crystal  symmetry  method  bulk modulus K [GPa]
molybdenum nitride trichloride (MoNCl$_{3}$)  P$\bar{1}$, no. 2  r2SCAN+rVV10  14
Sc$_{6}$Pd$_{5}$Au  Cmmm, no. 65  r2SCAN  120